{"compound": "interstitial O near the interface of Al2O3 on Ga-terminated GaAs(001)", "system": "8.1 Å into the GaAs from interface 2, the lower cation-terminated (001) face of GaAs against Al2O3, bonded to 1 As + 1 Ga at charge 0, bonded to 4 Ga at charge -2", "method": "TASK", "remark": "one site in one model; one charge is only metastable; the same calculation in HSE06 missed its lab check", "Fermi level position above the GaAs VBM where the stable charge state changes between 0 and -1 [eV]": 2.17}
{"compound": "pristine wurtzite ZnO(101̄0)", "system": "reaction AlMe2* → AlMe* + Me* (further dissociation; following AlMe3 → AlMe2* + Me*; the grafted Al is bonded to two O and one Zn of the surface), 1.34 nm² cell", "method": "r2SCAN+rVV10", "Bader charge of the reacting Zn atom at the transition state [e]": 1.23, "Bader charge of the reacting O atom at the transition state [e]": -1.32, "Bader charge of the reacting Al atom at the transition state [e]": 2.46, "Bader charge of the reacting C atom at the transition state [e]": -0.35}